formula, symmetry, method, electron effective mass m* [m0]
Mn₂Na₂Se₄V, C2/m, r²SCAN, 4.50
F₇K₃Si, P4/mbm, r²SCAN, 0.56
NaLiCuBr3, P21/m, r²SCAN, 0.43
C₁₁H₉Cl₂NO₅, P1̄, r²SCAN+rVV10, 36.00
Be₂F₈MgSr, C2/m, r²SCAN, 0.62
Cl₂O₆S₂Zn, P3̄, r²SCAN+rVV10, 1.40
AgGeO₅Sn, C2/c, r²SCAN, 10.00
Nd₂PrSe₆Tl₃, C2/m, r²SCAN+rVV10, 0.71
BiBr₆Li₂Tl, R3̄, r²SCAN+rVV10, 0.78
Eu₂O₇Pb₂ pyrochlore, -, r²SCAN, 5.60
C₇H₅CuN₄S, P2₁/c, r²SCAN+rVV10, 5.70
H₈Mg₂Na₂Ru, Pbam, r²SCAN, 0.81
F₂HOP, Pbca, r²SCAN+rVV10, 1.30
Li₂Nb₂O₇Sr, Cmcm, r²SCAN, 0.51
C₃H₁₄F₅N, P1̄, r²SCAN+rVV10, 0.80
KLiSe₂Zn, I4̄m2, r²SCAN, 0.23
CF₃InO₃S, P1̄, r²SCAN+rVV10, 1.70
LaS₃Sb, Pnma, r²SCAN, 0.64
FeCl₂·2H₂O, C2/m, r²SCAN+U+rVV10, 16.00
In₂PbS₄, Pnma, r²SCAN, 0.82
Cm₄VO₄Se₄, C2/m, r²SCAN, 16.00
MgO₆PaSb, P3̄1c, r²SCAN, 7.30
K₃Pb₂RbZn₂, Pm, r²SCAN, 0.65
BaO₆V₂, C2/m, r²SCAN, 15.00